Calculated properties

Q: What does PBEsol ΔSCF on r2SCAN geometries give for the complex formed by substitutional boron on the silicon site and substitutional antimony on the silicon site in zinc-blende SiGe (an ordered alloy, charge 0, atom: Sb with 4 Ge at 2.61 to 2.64 Å, part of the defect) (remark: such values missed their lab check, which had only other elements; one k-point can split like atoms by about 0.3 eV)?
A: The Sb 3d core-level shift with respect to Sb_Si in the +1 charge state is -0.30 eV.